Task: estimate the r²SCAN result for Ni<sub>7</sub>Pd<sub>5</sub> in C2/m.
Answer: states at the Fermi level per eV per atom of its element (Ni 3d) 1.02 and states at the Fermi level per eV per atom of its element (Pd 4d) 0.53